Computed values

Compound; Case; Method; Remark; Result
single oxygen vacancy with an added NH unit near the amorphous HfO₂/amorphous In₂O₃ heterointerface; distance from interface 1 into the amorphous HfO₂: 1.0 Å; r²SCAN; "one site in one model; the passivant doesn't stay bonded at the defect; the defect moves or rebonds away from this site; its depth differs with its charge; this method missed its lab check"; "length of the O-H bond, charge +6 0.966 Å; harmonic O-H stretching-mode wavenumber (q = +6) 3738 1/cm; fundamental O-H stretch frequency (anharmonic), charge state +6 3554 1/cm; harmonic ω(O-D) at charge state +6 2722 1/cm; ν_anh(O-D), charge +6 2623 1/cm"
O vacancy plus H close to the interface between orthorhombic-phase Hf₀.₅Zr₀.₅O₂(100) and amorphous SiO₂; orthorhombic Hf₀.₅Zr₀.₅O₂ side, distance to interface 1 = 1.8 Å; r²SCAN; "one site in one model; the passivant doesn't stay bonded at the defect; its depth differs with its charge; this method missed its lab check"; "length of the O-H bond, charge +3 0.975 Å; harmonic O-H stretching-mode wavenumber (q = +3) 3573 1/cm; fundamental O-H stretch frequency (anharmonic), charge state +3 3358 1/cm; harmonic ω(O-D) at charge state +3 2601 1/cm; ν_anh(O-D), charge +3 2488 1/cm"
V_O + 2 H near the a-La₂O₃/a-SiO₂ interface; distance from interface 1 into the amorphous La₂O₃: 0.5 Å; r²SCAN; "one site in one model; the passivant doesn't stay bonded at the defect; this method missed its lab check"; "length of the O-H bond, charge +4 0.967 Å; harmonic O-H stretching-mode wavenumber (q = +4) 3738 1/cm; fundamental O-H stretch frequency (anharmonic), charge state +4 3565 1/cm; harmonic ω(O-D) at charge state +4 2721 1/cm; ν_anh(O-D), charge +4 2629 1/cm"
Si dangling bond back-bonded to three Si atoms, plus added OH, near the HfSiO₄/Si(001) interface; interface 1 (HfSiO₄ on the upper Si(001) face), 0.7 Å into the Si; r²SCAN; "one site in one model; its depth differs with its charge; this method missed its lab check"; "length of the O-H bond, charge 0 0.971 Å; harmonic O-H stretching-mode wavenumber (q = 0) 3525 1/cm; fundamental O-H stretch frequency (anharmonic), charge state 0 3254 1/cm; harmonic ω(O-D) at charge state 0 2567 1/cm; ν_anh(O-D), charge 0 2423 1/cm"